* ordered Y2Se2.5S0.5 (Pmc21): r²SCAN shear modulus 39 GPa, modulus of elasticity 100 GPa
* HfMoO4(TeO3) (P21/m): r²SCAN+D4 mean atomic volume 17.3 Å³/atom